Simulation summary

crystal	symmetry	case	functional	⟨d(P–P)⟩ over 3 P neighbors of the defect P (64-site cell, single k-point) [Å]
zinc-blende InP	F-43m	P on In's site next to Sn on In's site, charge +1, Cs symmetry	RPBE at r²SCAN's lattice	2.262